DFT results

O vacancy in CaHAsO4·H2O (space group Pbcn) was studied in HSE06 (remark: further charges may be stable), where its (2+/0) charge transition level above the VBM equals 3.39 eV and its (2+/0) charge transition level below the CBM equals 2.88 eV. Within r2SCAN+rVV10 with HSE06 band edges, a Te-on-Al antisite (Te(Al)) in AuAlTe2 (space group Ibam) is found to have a (+/0) charge transition level above the VBM of 0.45 eV, a (+/0) charge transition level below the CBM of 0.96 eV, a (0/-) charge transition level above the VBM of 0.89 eV and a (0/-) charge transition level below the CBM of 0.51 eV. An Al atom occupying a Ge lattice site (Al(Ge)) in α-magnesium orthogermanate was studied in HSE06 (remark: further charges may be stable), where its (0/-) charge transition level above the VBM equals 1.24 eV and its (0/-) charge transition level below the CBM equals 4.24 eV. A vacancy on the F sublattice (V(F)) in rhodium trifluoride (RhF3) (space group R-3c) was studied in r2SCAN with HSE06 band edges, where its (+/0) charge transition level above the VBM equals 1.02 eV, its (+/0) charge transition level below the CBM equals 2.13 eV, its (0/-) charge transition level above the VBM equals 1.95 eV and its (0/-) charge transition level below the CBM equals 1.20 eV.